First-principles data

Crystal; Space group; Case; Functional; Remark; Result
La2Ni3Ge; P-6m2, hexagonal; biaxially strained by -1% in the (0001) plane; LDA; -; "electronic DOS in a window of about ±0.2 eV centered on the Fermi energy 0.665 states/eV per atom; strain energy per atom 2.254 meV/atom; direction-averaged in-plane stress σip (positive for tension) -1.979 GPa"
Zr4CN3; Pm, monoclinic; in the Nb4CN3 lattice; r2SCAN+SOC; -; electronic DOS in a window of about ±0.2 eV centered on the Fermi energy 0.301 states/eV per atom
Nb4AsP3; C2; +1.5% biaxial strain in the (001) plane; mBEEF; -; electronic DOS in a window of about ±0.2 eV centered on the Fermi energy 0.124 states/eV per atom
Sn3C; Imm2, orthorhombic; -; LDA; -; electronic DOS in a window of about ±0.2 eV centered on the Fermi energy 0.231 states/eV per atom
VIrPd; P63/mmc; -; PBEsol+SOC; -; electronic DOS in a window of about ±0.2 eV centered on the Fermi energy 1.172 states/eV per atom
VNb2CN2; I4/mmm, tetragonal; in the TiNb2CN2 lattice; LAK; -; electronic DOS in a window of about ±0.2 eV centered on the Fermi energy 0.497 states/eV per atom
MoRh2; Cmcm, orthorhombic; -; optB88-vdW; -; electronic DOS in a window of about ±0.2 eV centered on the Fermi energy 0.940 states/eV per atom
MoNi3; P6_3/mmc, hexagonal; -; PBEsol; -; "electronic DOS in a window of about ±0.2 eV centered on the Fermi energy 1.028 states/eV per atom; VRH shear modulus G 102.3 GPa; VRH Young's modulus 270.7 GPa; total energy with respect to the I4/mmm structure 33.57 meV/atom; Poisson's ratio (Hill) 0.323; polycrystalline P-wave velocity 6.305 km s⁻¹"
Mg2Pd3Ga; P-3m1, trigonal; in the Mg2Pd3Sn lattice; HSE06; -; electronic DOS in a window of about ±0.2 eV centered on the Fermi energy 0.321 states/eV per atom
Ti3Ge; Pm-3m; -; AM05; -; electronic DOS in a window of about ±0.2 eV centered on the Fermi energy 1.240 states/eV per atom
BaAu2Ge2; I4/mmm, tetragonal; -; HSE06; -; electronic DOS in a window of about ±0.2 eV centered on the Fermi energy 0.308 states/eV per atom
Zr5Al; Cmmm; -; SOGGA11; doubtful: the average over energy may be far from the value at the Fermi level itself, and can even change the other way; electronic DOS in a window of about ±0.2 eV centered on the Fermi energy 1.140 states/eV per atom
Fe5NiGa2; I4/mmm, tetragonal; biaxially strained by -1% in the (100) plane; PBEsol; -; "electronic DOS in a window of about ±0.2 eV centered on the Fermi energy 0.758 states/eV per atom; spin polarization near the Fermi level -33.72 %; largest on-site spin moment 2.352 μB; strain energy per atom 3.001 meV/atom; direction-averaged in-plane stress σip (positive for tension) -4.170 GPa"
ω-Zr; P6/mmm, hexagonal; -; PBEsol; -; "electronic DOS in a window of about ±0.2 eV centered on the Fermi energy 1.008 states/eV per atom; ⟨vF⟩ 3.317 10⁵ m/s"
NbVMo2; Fm-3m; -; r2SCAN+rVV10; -; "electronic DOS in a window of about ±0.2 eV centered on the Fermi energy 0.649 states/eV per atom; ⟨vF⟩ 6.874 10⁵ m/s"
Ti2TaAl; Fm-3m, cubic; -; rev-vdW-DF2; -; "electronic DOS in a window of about ±0.2 eV centered on the Fermi energy 1.057 states/eV per atom; ⟨vF⟩ 3.021 10⁵ m/s"